First-principles data

Compound  Symmetry  Case  Theory  Shortest distance from W to the nearest W [Å]  Shortest distance from W to the nearest Sc [Å]  Shortest distance from W to the nearest Al [Å]  Shortest distance from Sc to the nearest Sc [Å]  Shortest distance from Sc to the nearest Al [Å]  Shortest distance from Al to the nearest Al [Å]
cubic Al3Sc  Pm-3m, no. 221  random substitution of aluminum by tungsten, 12.0 per 100 lattice sites, or 16% of the Al sites  DFT (PBEsol)  2.47  2.76  2.71  3.93  2.76  2.72